Gd2Mn3Cu9P7 (21-31) in P-6
functional: RPBE
H adsorption energy (RPBE): -0.42 eV
S adsorption energy (RPBE): -1.63 eV
RPBE adsorption energy difference E_ads(H) − E_ads(S): 1.21 eV